Computed values

Compound; Case; Functional; Remark; ⁷¹Ga quadrupolar coupling constant C_Q [MHz]; EFG asymmetry parameter η
glassy InGaZnO4; "Ga atom (bonded to 4 O; 3.59 Å from the defect) at an O vacancy holding one H (charge +1; as H on metal; the missing O was bonded to 3 In and 1 Ga; nearest metals In at 2.2 Å, Ga at 2.3 Å, In at 2.3 Å, In at 2.7 Å and Ga at 3.6 Å)"; r2SCAN; "such values missed their lab check; a learned potential made the glass"; -9.4; 0.56